[ωB97M-V//ωB97X-D3(BJ)] dissociation of gaseous CH2SiH3⁻ into SiH3⁻ and CH2, parent molecule: silylmethyl radical (remark: not checked against measurements): dissociation energy at 0 K = 3.79 eV
[PBE0-D3(BJ)//ωB97X-D3(BJ)] gas-phase dissociative electron attachment e⁻ + MoOCl(OMe) → MoOCl + OCH3⁻ (remark: not checked against measurements): thermochemical threshold energy at 0 K = 2.58 eV
[PBEsol on HSE06 geometries] monoclinic HfO2, tungsten interstitial defect (W_i), charge +1, spin 1/2, about C1 symmetry, nucleus: Hf with 7 O at 2.10 to 2.26 Å and 1 W at 2.84 Å, 2.84 Å from the atom with the most spin (remark: hardly checked against measurements for such a metal; the isotropic part lacks core polarization): isotropic ¹⁷⁷Hf hyperfine coupling a = -4.72 MHz, axial ¹⁷⁷Hf hyperfine coupling b (A∥ = a + 2b) = -0.52 MHz
[scalar-relativistic MP2] an isolated pair of neutral Rb and Te atoms, lowest electronic state found, relative to the separate atoms (remark: not checked against measurements): interaction energy (1.5 Å apart) = 38.72 eV, interaction energy (1.6 Å apart) = 27.04 eV, interaction energy (1.8 Å apart) = 13.37 eV, interaction energy (2 Å apart) = 6.227 eV, interaction energy (2.2 Å apart) = 2.269 eV, interaction energy (2.4 Å apart) = 0.090 eV
[ωB97X-D3(BJ)] the gas-phase protolysis Pt(MeCp)(CH3)3 + HI → Pt(CH3)3I + MeCpH, MeCpH: 1-methylcyclopentadiene: Pt-I distance (new bond in the first product) = 2.60 Å, Pt-I Mayer bond order (new bond in the first product) = 0.80, Hirshfeld charge on the Pt in the first product = 0.46 e, H-C distance (new bond in the second product) = 1.11 Å, H-C Mayer bond order (new bond in the second product) = 0.92
[LAK on r2SCAN geometries] reduced-density amorphous InGaZnO4 (ρ = 5.24 g cm⁻³), O atom (bonded to 1 In, 1 Ga and 2 Zn at 1.88 to 2.16 Å), quenched sample no. 7, free of defects (remark: such values missed their lab check; a learned potential made the glass): quadrupole coupling C_Q of ¹⁷O = 2.17 MHz
[B3LYP-D4/C-PCM with no outer waters] [Cu(HSO4)(H2O)3] in water, distorted seesaw, singlet, ligand bound by 1 sulfuryl O, protonated at sulfuryl O; ligand, in any protonation state: sulfate: highest harmonic wavenumber = 3828 cm-1
[rev-vdW-DF2//r2SCAN+rVV10] bare W(110), bis(cyclopentadienyl)dimethylhafnium adsorbed on a full inhibitor layer of bis(dimethylamino)dimethylsilane (bound by SiMe2(NMe2)2 → SiC4H12N* + C2H6N*; 1.3 per nm²), 1.48 nm² cell (remark: not checked against measurements): molecular adsorption energy (negative if bound) = -0.64 eV
[transition-state theory on optB88-vdW//r2SCAN+rVV10] bare Ru(0001), reaction Ta(NMe2)5 → Ta(NMe2)4* + NMe2* (Ta(NMe2)5 = pentakis(dimethylamido)tantalum) at a full inhibitor layer of butanethiol (bound by BuSH → C4H9S* + ½ H2; 5.7 per nm²), less one molecule per cell,, 1.57 nm² cell, gas at 10 Pa (remark: not checked against measurements; from a constrained structure, not a true saddle; the final products' energy is unknown; with estimated vibrations): log10 of the net rate per site in s⁻¹, ignoring competing reactions (150 °C) = -69.8, log10 of the net rate per site in s⁻¹, ignoring competing reactions (250 °C) = -57.8, log10 of the net rate per site in s⁻¹, ignoring competing reactions (350 °C) = -49.6
[rev-vdW-DF2//r2SCAN+rVV10] WOCl4 adsorbed on amorphous Al2O3 with 7.2 OH per nm², coverage 0.90 per nm², intact (remark: not checked against measurements; one small patch, and a learned potential made the glass; the surface is metastable, as it has a lower form; a bond of the surface opens): adsorption energy (negative if bound) = -1.42 eV
[HSE06 ΔSCF on r2SCAN geometries] alpha-quartz SiO2 (P3_221, No. 154), germanium–germanium defect pair (Ge_Si–Ge_Si), charge 0, atom: Ge with 4 O at 1.73 to 1.74 Å, part of the defect (remark: such values missed their lab check): core-level Ge 2p binding-energy shift (relative to Ge on Si's site at charge 0) = -0.07 eV
[PBE0-D3(BJ)] the gas-phase reaction P(CF3)Cl2 → PCl2 + CF3: bond dissociation enthalpy at 298 K = 248.2 kJ/mol, reaction entropy at 298 K and 1 bar = 183 J/(mol K)
[scalar-relativistic r2SCAN] an isolated pair of neutral B and Pd atoms, lowest electronic state found, the interaction energy over the bare nuclei's repulsion (remark: not checked against measurements): screening function (0.125 Å apart) = 0.397, screening function (0.15 Å apart) = 0.345, screening function (0.2 Å apart) = 0.272, screening function (0.25 Å apart) = 0.217, screening function (0.3 Å apart) = 0.171, screening function (0.35 Å apart) = 0.136
[a collision-limit estimate on ωB97M-V//PBE0-D3(BJ) with Lindemann falloff] gas-phase reaction Rh(CH2CHCH2)3 → Rh(CH2CHCH2)2 + CH2CHCH2 (remark: not checked against measurements; unsure, as CCSD(T) disagrees): log10 of an upper bound on the rate constant in s⁻¹ (300 °C, in 100 Pa of N2) = 1.0
[RPBE] Ti substituting for Rh at the Σ5 (310)[001] symmetric tilt grain boundary in CsCl-type RhAl, one solute atom per 0.84 nm² (remark: not checked against measurements): Rice-Wang change in the work of separation per solute atom (negative if embrittling) (solute at its most stable site on either fracture surface) = 0.05 eV
[LAK on r2SCAN geometries] amorphous phase of In-Ga-Zn-O with 1:2:1 cation stoichiometry, Ga atom (bonded to 4 O; 3.06 Å from the defect) at interstitial H (charge -1; as H on metal; nearest metals Ga at 1.6 Å, Zn at 2.1 Å, Ga at 2.7 Å, Ga at 3.1 Å and Ga at 3.2 Å) (remark: such values missed their lab check; a learned potential made the glass; usually not the lowest form at this charge; includes a lasting rearrangement of the glass; the sign means little, as η is near 1): quadrupole coupling C_Q of ⁷¹Ga = -13.4 MHz
[HSE06] interstitial H in amorphous In-Ga-Zn-O with an In:Ga:Zn atomic ratio of 1:3:6, model 2 (154 atoms/cell), Fermi level at EC, reservoir ½H2 (remark: a learned potential made the glass; the activation energy is too high, to judge by measurements): lowest formation energy plus long-range migration barrier (charge +1) = 0.43 eV
[rev-vdW-DF2 on r2SCAN+rVV10 geometries] one Cu atom on a free-standing 1H-MoTe2 monolayer with a top-bottom Te vacancy pair at the closest possible separation (remark: not checked against measurements; leaving the opening costs more): barrier to pass through the sheet from where it lands = 0.89 eV
[PBEsol] dimerized Si(100) slab (2×1 reconstruction, one terminal H per dimer atom), band of the N-C stretch of CH2 bonded to C and N (mixed with the rock of CH3 bonded to C; C-C stretch of CH3 bonded to C; the lower in wavenumber of 2 such; one mode per cell) at the reacting site after the step Si-H* + Hf(NEtMe)4 → Si-Hf(NEtMe)3* + HNEtMe, 1.2 nm² supercell (remark: the product may have lower forms): mean length of the stretching bonds = 1.452 Å
[r2SCAN+rVV10] 1,3-dimethylimidazol-2-ylidene adsorbed on hydroxylated anatase TiO2(001), with 4.7 terminal OH per nm², molecular adsorption, coverage 0.78 nm⁻² (remark: the real surface's reconstruction is left out; at best metastable, as a reacted form is lower in r2SCAN+rVV10): shortest bond from adsorbate C to surface Ti = 2.29 Å, largest change in C-N bond length on adsorption = 0.011 Å
[r2SCAN+rVV10] (0001) face of beta-Si3N4 bearing 6.0 NH2 and 6.0 NH species per square nanometre, N atom (bonded to H, and to N of the surface; accepting 2 H bonds from N) of intact adsorbed NH, at a coverage of 0.67/nm² (remark: at best metastable, as a reacted form is lower): bond length N-H = 1.02 Å, bond length N-N (to the surface) = 1.46 Å, shortest hydrogen-bond length from H to its acceptor (accepted from N) = 1.77 Å, height above the adsorbate-free surface's top heavy atom = 0.4 Å
[r2SCAN] Co1 Si2 (Fm-3m, No. 225), rhenium at the silicon position (Re_Si) (remark: not checked against measurements): formation energy relative to that of Re's most stable site (extreme Co-rich limit, where a native defect costs no energy) = 0.00 eV, formation energy relative to that of Re's most stable site (extreme Si-rich limit, where a native defect costs no energy) = 0.39 eV, formation energy relative to that of Re's most stable site (chemical potentials midway between their two extremes) = 0.16 eV
[r2SCAN+rVV10] Lu-doped wurtzite AlN with Lu on 33.3% of cation sites, (0001) epitaxial film, 0% biaxial strain, alloy modeled by one Al32Lu16N48 SQS, polarization reversal of 48 formula units along the lowest path found without constraints (remark: not checked against measurements): switching barrier = 49.2 meV per formula unit
[r2SCAN] N vacancy in a TaN(001)/amorphous Al2O3/TaN(001) stack, 6-fold Ta-coordinated site in the electrode, 4.4 Å from interface 1, 8.0×10¹³ cm⁻² (remark: one site in one model; includes a wider rearrangement of the stack; only its sign was checked against measurements): shift of the electron barrier (positive if the effective work function rises) = 0.05 eV
[PBE0-D3(BJ)//ωB97X-D3(BJ)] IrH2Cl⁺ formation from gas-phase IrH2Cl2 (e⁻ + IrH2Cl2 → IrH2Cl⁺ + Cl + 2e⁻) (remark: not checked against measurements): thermochemical threshold energy at 0 K = 12.54 eV
[RPBE + Boltzmann transport with electron-phonon scattering] α-Zr (remark: the same calculation in r2SCAN missed its lab check on Hall coefficients for a constant mean free path): ordinary weak-field Hall coefficient at 295 K (negative if electron-like) (field along a) = -1.71 ×10⁻¹⁰ m³/C, ordinary weak-field Hall coefficient at 295 K (negative if electron-like) (field along c) = 3.48 ×10⁻¹⁰ m³/C, ordinary weak-field Hall coefficient at 295 K (negative if electron-like) (averaged over directions) = 0.018 ×10⁻¹⁰ m³/C
[ωB97M-V//ωB97X-D3(BJ)] gas-phase ion-pair formation e⁻ + Ti(MeCp)Br3 → Ti(MeCp)Br2⁺ + Br⁻ + e⁻ (remark: not checked against measurements): thermochemical threshold energy at 0 K = 7.16 eV
[transition-state theory on r2SCAN+rVV10] monoclinic ZrO2(-111), hydroxylated (4.5 bridging OH per nm²), reaction O-H* + Ru(EtCp)2 → O-Ru(EtCp)* + EtCpH (Ru(EtCp)2 = bis(ethylcyclopentadienyl)ruthenium) at a full inhibitor layer of aniline (bound by aniline + OH* → C6H6N* + H2O; 2.3 per nm²), A = 1.33 nm², P = 10 Pa (remark: not checked against measurements; from a constrained structure, not a true saddle; with estimated vibrations): log10 of the net rate per site in s⁻¹, ignoring competing reactions (150 °C) = -14.3, log10 of the net rate per site in s⁻¹, ignoring competing reactions (250 °C) = -12.0, log10 of the net rate per site in s⁻¹, ignoring competing reactions (350 °C) = -10.3
[r2SCAN] amorphous indium gallium oxide with an atomic In:Ga ratio of 3:1, In atom (bonded to 6 O; 2.49 Å from the defect) at interstitial H (charge -1; as a hydroxyl; nearest metals In at 2.5 Å, In at 2.5 Å, In at 2.8 Å, In at 3.0 Å and In at 3.1 Å) (remark: not checked against measurements; a learned potential made the glass; it may ionize in a larger cell; metals trap two of the electrons, and in HSE06 such forms are almost never as stable as charge +1; includes a lasting rearrangement of the glass; without the cell's charged background, about 0.2 eV higher per unit of positive charge; with the core hole its sign may differ): initial-state In 1s binding-energy shift (relative to its element's mean in the defect-free film) = 0.10 eV, initial-state In 1s binding-energy shift (relative to the same atom without the defect) = 0.49 eV
[r2SCAN] NiSi (Pnma), off-center H on Ni's site: relaxation volume (192-site supercell) = -1.4 Å³, distance from the defect atom to the nearest Ni atom = 1.55 Å, displacement of the H defect atom from the center of its site = 1.17 Å, Bader charge of the H defect atom = -0.42 e
[harmonic transition-state theory on optB88-vdW//rev-vdW-DF2] the reaction cyclo[CH(Si)CHCHCHCH]* → (Cp)* + Si* on Si-terminated NiSi2(111) (remark: the same calculation in rev-vdW-DF2 missed its lab check on barriers): log10 of the forward rate constant in s⁻¹ (200 °C) = 5.7, log10 of the forward rate constant in s⁻¹ (300 °C) = 7.3, log10 of the forward rate constant in s⁻¹ (400 °C) = 8.3, log10 of the backward rate constant in s⁻¹ (300 °C, per site at unit coverages) = 3.5
[optB88-vdW//r2SCAN+rVV10] bare molybdenum(110), reaction Mo(PhEt)2 → C16H19Mo* + H* (by C-H scission; Mo(PhEt)2 = bis(ethylbenzene)molybdenum) at a full inhibitor layer of acetic acid (bound by AcOH → C2H3O* + O* + ½ H2; 3.9 per nm²), 1.54 nm² surface unit cell (remark: not checked against measurements; its electronic state is in doubt): activation barrier (from the adsorbed state) = 2.85 eV